DFT results

1. MgZr$_3$ (P4/mmm, no. 123), neutral Mg$_{\mathrm{Zr}}$ (next to 12 Zr), 36-atom host supercell, Mg-rich regime: DFT-PBEsol formation energy 0.25 eV
2. IrB3 (P63/mmc), neutral B vacancy (6-fold site), 32-atom cell, Ir-rich: DFT-PBEsol formation energy 0.72 eV
3. Pb$_3$Zn$_2$S$_5$ (C2/m, no. 12), neutral Pb$_{\mathrm{Zn}}$, 30-atom cell, chemical potentials of the pure elements: PET-OMAD-S (machine-learned potential) formation energy 0.06 eV
4. Ir$_2$RhGa$_4$ (I4/mmm, no. 139), neutral H$_{\mathrm{i}}$, 28-atom cell, chemical potentials of the pure elements: MACE-MPA-0 (machine-learned potential) formation energy 0.37 eV
5. Pt2NiCu2Al7 (Cm), neutral Cu vacancy (next to 5 Al and 3 Ni), 36-atom cell, from the pure elements: DFT-HSE06 (remark: doubtful: it includes the strain energy of another functional's geometry) formation energy 0.25 eV
6. WMoCu2Al8 (P312), neutral interstitial B (B_i), relative to the pure elements, supercell of 36 atoms: DFT-r2SCAN formation energy 0.45 eV
7. Li$_4$CdP$_2$ (R-3m, no. 166), neutral P$_{\mathrm{Cd}}$, 28-atom cell, chemical potentials of the pure elements: PET-OMat-S+D3(BJ) (machine-learned potential) formation energy 0.39 eV
8. CaPd$_4$Au$_8$ (C2/m, no. 12), neutral v$_{\mathrm{Au}}$ (14-fold site), 26-atom cell, chemical potentials of the pure elements: r²SCAN+rVV10 formation energy 1.02 eV
9. MgInGaTe$_4$ (I-4, no. 82), neutral Ga$_{\mathrm{In}}$, 35-atom cell, chemical potentials of the pure elements: DFT (LDA) (remark: doubtful: it includes the strain energy of another functional's geometry) formation energy 0.17 eV
10. Y$_3$PdNiCuAl$_3$ (P3, no. 143), neutral Pd$_{\mathrm{Al}}$, 27-atom cell, chemical potentials of the pure elements: OFR2 (remark: doubtful: it includes the strain energy of another functional's geometry) formation energy -0.05 eV
11. Al$_6$N$_4$PSb (Cm, no. 8), neutral v$_{\mathrm{Al}}$ (site 1 of 6), 24-atom cell, chemical potentials of the pure elements: DFT-HSE06 (remark: doubtful: it includes the strain energy of another functional's geometry) formation energy 2.39 eV
12. ScPt$_{12}$Sn$_3$ (P4/mmm, no. 123), neutral H$_{\mathrm{i}}$, 32-atom cell, chemical potentials of the pure elements: r²SCAN+D3(BJ) (remark: doubtful: it includes the strain energy of another functional's geometry) formation energy 0.37 eV
13. Ga$_6$P$_3$As$_2$Sb (Pmm2, no. 25), neutral v$_{\mathrm{Ga}}$ (site 3 of 6), 24-atom cell, chemical potentials of the pure elements: MACE-MPA-0 (machine-learned potential) formation energy 3.39 eV
14. AsNbO$_4$ (Pc, no. 7), neutral As$_{\mathrm{Nb}}$, 24-atom cell, chemical potentials of the pure elements: DFT-PBEsol formation energy 6.07 eV
15. InAl$_5$N$_5$P (P3m1, no. 156), neutral P$_{\mathrm{Al}}$ (site 5 of 5), 48-atom cell, chemical potentials of the pure elements: MS-PBEl (remark: doubtful: it includes the strain energy of another functional's geometry) formation energy 4.82 eV
16. Rb$_2$MnCl$_5$Br (I4mm, no. 107), neutral Cl$_{\mathrm{Br}}$, 36-atom cell, chemical potentials of the pure elements: SCAN+rVV10 (remark: doubtful: it includes the strain energy of another functional's geometry) formation energy -0.35 eV
17. In$_3$Ga$_4$AlAs$_8$ (Cm, no. 8), neutral In$_{\mathrm{i}}$, 32-atom cell, chemical potentials of the pure elements: DFT-r2SCAN (remark: doubtful) formation energy 3.22 eV
18. GeSi$_7$ (P-4m2, no. 115), neutral Ge$_{\mathrm{Si}}$ (site 1 of 4), 64-atom host supercell, Ge-rich regime: DFT-r2SCAN formation energy 0.04 eV
19. Y$_7$Pd$_2$Se$_2$ (Imm2, no. 44), neutral v$_{\mathrm{Pd}}$, 33-atom cell, chemical potentials of the pure elements: r²SCAN+D3(BJ) formation energy 2.75 eV
20. Ti$_3$InN$_2$ (P6$_3$/mmc, no. 194), neutral v$_{\mathrm{Ti}}$ (3-fold site), 48-atom cell, chemical potentials of the pure elements: DFT-HSE06 (remark: doubtful: it includes the strain energy of another functional's geometry) formation energy 2.29 eV
21. Cu2TeCl6, neutral Te vacancy in a sheet, 36-atom cell, from the pure elements: DFT-r2SCAN formation energy 0.14 eV
22. CsAgPbF$_6$ (P312, no. 149), neutral v$_{\mathrm{F}}$, 27-atom cell, chemical potentials of the pure elements: DFT-HSE06 formation energy 2.98 eV
23. Au$_4$AgCu$_2$Sn$_5$ (P3m1, no. 156), neutral v$_{\mathrm{Au}}$ (site 4 of 4), 36-atom cell, chemical potentials of the pure elements: r²SCAN+SOC (remark: doubtful: it includes the strain energy of another functional's geometry) formation energy 0.83 eV
24. RuCo$_2$Cu (P4/mmm, no. 123), neutral Co$_{\mathrm{Ru}}$, 32-atom cell, chemical potentials of the pure elements: MACE-MPA-0 (machine-learned potential) formation energy -0.39 eV
25. Sc$_5$PtPd$_2$ (Fmmm, no. 69), neutral Pd$_{\mathrm{Pt}}$, 32-atom cell, chemical potentials of the pure elements: DFT-HSE06 (remark: doubtful: it includes the strain energy of another functional's geometry) formation energy 1.03 eV
26. In$_3$As$_2$Sb (P-3m1, no. 164), neutral Sb$_{\mathrm{As}}$, 24-atom cell, chemical potentials of the pure elements: MS-PBEl (remark: doubtful: it includes the strain energy of another functional's geometry) formation energy 0.35 eV
27. Ga$_8$P$_3$As$_5$ (R3m, no. 160), neutral P$_{\mathrm{Ga}}$ (site 5 of 8), 48-atom cell, chemical potentials of the pure elements: GAM (remark: doubtful: it includes the strain energy of another functional's geometry) formation energy 2.99 eV
28. HfPt$_8$ (I4/mmm, no. 139), neutral v$_{\mathrm{Pt}}$ (next to 2 Hf and 10 Pt), 27-atom host supercell, Pt-rich regime: MACE-MPA-0 (machine-learned potential) formation energy 1.22 eV
29. Sc$_2$CoNiGa$_{10}$ (P4/mmm, no. 123), neutral Sc$_{\mathrm{Ga}}$ (next to 2 Co, 7 Ga and 2 Sc), 28-atom cell, chemical potentials of the pure elements: DFT-HSE06 (remark: doubtful: it includes the strain energy of another functional's geometry) formation energy 0.05 eV
30. LaPd2Al2 (P4/nmm), neutral La-on-Al antisite (4-fold site), 30-atom cell, from the pure elements: BEEF-vdW (remark: doubtful: it includes the strain energy of another functional's geometry) formation energy 1.51 eV
31. Ta$_2$PdSe$_6$ (C2/m, no. 12), neutral v$_{\mathrm{Pd}}$, 45-atom cell, chemical potentials of the pure elements: rVV10 formation energy 1.86 eV
32. AgCu3Al2 (P3m1), neutral Cu vacancy (site 3 of 3), 54-atom cell, from the pure elements: DFT-r2SCAN formation energy 0.85 eV